BaMnAs (barium manganese arsenide) (space group No. 129) was studied in HSEsol (remark: doubtful: it relaxed to a cell whose proportions differ from the given one's by over 8%), where its calculated band gap E_g equals 0.0 eV.

Rb₃AuI₂ (rubidium gold iodide) (space group No. 139) was studied in DD-r2SCANH, where its calculated band gap E_g equals 4.8 eV.

elpasolite Cs2LiLaCl6 (space group Fm-3m) was studied in DD-RSH-CAM, where its calculated band gap E_g equals 8.2 eV.

2H-silicon carbide (+1.6% [11̄00] uniaxial strain, lateral dimensions fixed) was studied in B1WC, where its calculated band gap E_g equals 3.2 eV. Experiment gives unstrained SiC (2H, P63mc) a band gap of 3.3 eV (indirect).